First-principles data

* Ba2BiNbO6 (R-3): r²SCAN theoretical density 7.07 g/cc, cohesive energy per atom 5.66 eV/atom
* Cr2TiO8 (C2/m): r2SCAN+rVV10 theoretical density 3.24 g/cc, E_compound − E_competing phases 1 meV atom⁻¹, cohesive energy per atom 5.34 eV/atom
* AcN2 (C2/c): r²SCAN theoretical density 8.76 g/cc, E_compound − E_competing phases -71 meV atom⁻¹, cohesive energy per atom 5.30 eV/atom, DOS at the Fermi level 0.55 per eV per atom
* Re2RhPt8 (C2/m): BEEF-vdW theoretical density 19.78 g/cc, E_compound − E_competing phases 1 meV atom⁻¹, DOS at the Fermi level 0.89 per eV per atom
* chalcopyrite copper gallium telluride (I-42d): r2SCAN+rVV10 theoretical density 5.98 g/cc, E_compound − E_competing phases -34 meV atom⁻¹, cohesive energy per atom 3.35 eV/atom [observed: density 5.99 g/cm³ (chalcopyrite), cohesive energy 3.239 eV per atom (heat of atomization)]
* Ba24Cr7WO48 (Cm): r²SCAN theoretical density 4.71 g/cc, E_compound − E_competing phases 33 meV atom⁻¹, cohesive energy per atom 5.38 eV/atom
* Sr16LuSc15O40 (Cm): r²SCAN theoretical density 4.59 g/cc, E_compound − E_competing phases 75 meV atom⁻¹, cohesive energy per atom 6.29 eV/atom
* Zr2ReIn (Fm-3m): r²SCAN theoretical density 10.14 g/cc, E_compound − E_competing phases 156 meV atom⁻¹, cohesive energy per atom 5.58 eV/atom, DOS at the Fermi level 0.40 per eV per atom
* Ca3SiO5 (tricalcium silicate) (P6_3mc): r²SCAN theoretical density 3.10 g/cc, E_compound − E_competing phases 28 meV atom⁻¹, cohesive energy per atom 6.07 eV/atom [observed: Ca3SiO5 (hatrurite, R3m): density 3.02 g/cm³]
* Gd3TlO (Pm-3m): r2SCAN+rVV10 theoretical density 10.33 g/cc, E_compound − E_competing phases -5 meV atom⁻¹, cohesive energy per atom 5.13 eV/atom, DOS at the Fermi level 0.40 per eV per atom
* Cu8Mg4Ge4AsTe15 (Cm): HSEsol theoretical density 5.50 g/cc, E_compound − E_competing phases 39 meV atom⁻¹
* AcIr2Zn4 (P42/mnm): r²SCAN theoretical density 11.68 g/cc, E_compound − E_competing phases 20 meV atom⁻¹, cohesive energy per atom 3.84 eV/atom, DOS at the Fermi level 0.33 per eV per atom
* NdAg6Zn6 (Immm): r²SCAN theoretical density 8.95 g/cc, E_compound − E_competing phases 8 meV atom⁻¹, DOS at the Fermi level 0.35 per eV per atom
* LiCu2Sn (P6_3/mmc): GGA-PBEsol theoretical density 7.13 g/cc, E_compound − E_competing phases 2 meV atom⁻¹, DOS at the Fermi level 0.22 per eV per atom
* tetragonal BaO2 (I4/mmm): r2SCAN+rVV10 theoretical density 5.73 g/cc, E_compound − E_competing phases -208 meV atom⁻¹, cohesive energy per atom 4.78 eV/atom [observed: density 5.43 g/cm³ (tetragonal)]
* Sc3GeSe2 (C2/m): r²SCAN theoretical density 4.89 g/cc, E_compound − E_competing phases -19 meV atom⁻¹, cohesive energy per atom 5.11 eV/atom, DOS at the Fermi level 0.32 per eV per atom
* LaMg6Ga2 (P4/mmm): r²SCAN theoretical density 3.44 g/cc, E_compound − E_competing phases 4 meV atom⁻¹, cohesive energy per atom 2.49 eV/atom, DOS at the Fermi level 0.35 per eV per atom
* SrSb2O4 (C2/m): r2SCAN+rVV10 theoretical density 5.21 g/cc, E_compound − E_competing phases 2 meV atom⁻¹, cohesive energy per atom 4.73 eV/atom
* Zr3NiN (Cmcm): r²SCAN theoretical density 7.12 g/cc, E_compound − E_competing phases -39 meV atom⁻¹, cohesive energy per atom 6.35 eV/atom, DOS at the Fermi level 0.47 per eV per atom
* Sr2Ta5O9 (P4/mmm): r²SCAN theoretical density 9.86 g/cc, E_compound − E_competing phases 48 meV atom⁻¹, cohesive energy per atom 7.12 eV/atom, DOS at the Fermi level 0.13 per eV per atom
* RhPS (P2_13): r²SCAN theoretical density 6.07 g/cc, E_compound − E_competing phases 17 meV atom⁻¹, cohesive energy per atom 4.78 eV/atom [observed: RhPS (pyrite type): density 6.14 g/cm³ (298 K, X-ray density)]
* Ga5As3Te3 (Pmm2): r²SCAN theoretical density 5.43 g/cc, E_compound − E_competing phases 19 meV atom⁻¹, cohesive energy per atom 3.10 eV/atom, DOS at the Fermi level 0.01 per eV per atom
* Sc3SnB (Pm-3m): GGA-PBEsol theoretical density 4.50 g/cc, E_compound − E_competing phases 26 meV atom⁻¹, DOS at the Fermi level 0.29 per eV per atom
* Ti4MoN4 (I4/m): r²SCAN theoretical density 6.10 g/cc, E_compound − E_competing phases 98 meV atom⁻¹, cohesive energy per atom 6.46 eV/atom, DOS at the Fermi level 0.29 per eV per atom
* HfCoAl2 (Cmcm): r²SCAN theoretical density 7.93 g/cc, E_compound − E_competing phases 20 meV atom⁻¹, cohesive energy per atom 5.08 eV/atom, DOS at the Fermi level 0.45 per eV per atom
* Th2Re2Si2C (C2/m): r²SCAN theoretical density 11.57 g/cc, E_compound − E_competing phases -77 meV atom⁻¹, cohesive energy per atom 6.88 eV/atom, DOS at the Fermi level 0.27 per eV per atom
* AgZn2InTe4 (I-4): r2SCAN+rVV10 theoretical density 5.84 g/cc, E_compound − E_competing phases 7 meV atom⁻¹, cohesive energy per atom 2.80 eV/atom
* Si2BP (I-42d): r2SCAN+rVV10 theoretical density 2.69 g/cc, E_compound − E_competing phases 36 meV atom⁻¹, cohesive energy per atom 5.08 eV/atom
* MnPt5 (Cmmm): r²SCAN theoretical density 18.90 g/cc, E_compound − E_competing phases -5 meV atom⁻¹, cohesive energy per atom 5.61 eV/atom, DOS at the Fermi level 0.79 per eV per atom
* Bi4As2Se3 (P-3m1): r2SCAN+D4 theoretical density 7.80 g/cc, E_compound − E_competing phases 25 meV atom⁻¹, DOS at the Fermi level 0.08 per eV per atom
* Sr2DyMoO6 (P21/c): HSE06 theoretical density 6.36 g/cc, E_compound − E_competing phases 4 meV atom⁻¹
* VSi23O48 (C2): r²SCAN theoretical density 2.65 g/cc, E_compound − E_competing phases 14 meV atom⁻¹, cohesive energy per atom 6.44 eV/atom